DFT results

Within r2SCAN+U, Co7Sb2O12 (C2) is found to have a n(O 2p) per atom summed over filled states of 5.2 and a normalized first moment of the occupied O 2p projected density of states about the VBM of -4.25 eV.